First-principles data

InGaZnO4 (P2/m), Al on Ga's site next to N on O's site, Ga and Zn ordered in rows, charge +2, spin 1/2, on the O site with 2 Ga and 2 Zn at a mean 1.99 Å, about Cs symmetry, nucleus: Zn with 3 O at 1.97 to 1.98 Å and 1 N at 2.12 Å, 2.12 Å from the atom with the most spin, mean of 2 alike
functional: DD-PBE0 on HSE06 geometries
⁶⁷Zn quadrupolar coupling constant C_Q: 17.2 MHz
spin density integrated over the atom's Voronoi cell: 0.035 electrons